Calculated properties

We ran rev-vdW-DF2//r2SCAN+rVV10 on HfCl4 adsorbed on a full inhibitor layer of benzoic acid (bound by PhCOOH + NH2* → C7H5O2* + NH3; 4.3 per nm²) on amorphous Si3N4 with 4.3 NH2 and 4.3 NH per nm² (1.16 nm² cell) (remark: not checked against measurements; one patch of a glass that a learned potential made; the slab has a lower form) and found that its molecular adsorption energy (negative if bound) is -0.33 eV.
We ran HSE06-D3(BJ)//r2SCAN+rVV10 on MoCl5 adsorbed on a full inhibitor layer of acetic acid (bound by AcOH + OH* → C2H3O2* + H2O; 0.7 per nm²) on methylated amorphous SiO2 with 2.8 × 10¹⁴ Si-CH3/cm² and 1.4 × 10¹⁴ OH/cm² (SiOCH model) (simulation cell cross-section 1.45 nm²) (remark: not checked against measurements; one patch of a glass that a learned potential made; the slab may have a lower form) and found that its molecular adsorption energy (negative if bound) is -0.66 eV.
We ran r2SCAN+rVV10 on tetrakis(tert-butoxo)hafnium adsorbed on a full inhibitor layer of butanethiol (bound by BuSH → C4H9* + S* + ½ H2; 2.7 per nm²) on bare W(110) slab (simulation cell cross-section 1.48 nm²) (remark: not checked against measurements; the inhibitors move aside, over an unknown barrier) and found that its molecular adsorption energy (negative if bound) is -0.94 eV.
When (1,3-cyclohexadiene)(p-cymene)ruthenium adsorbed on bare Ru(0001) slab (simulation cell cross-section 1.01 nm²) is calculated with rev-vdW-DF2//r2SCAN+rVV10 (remark: this method missed its lab check on desorption; crowded by its periodic images; the adsorbed molecule has a nearly broken bond), the molecular adsorption energy (negative if bound) is -2.74 eV.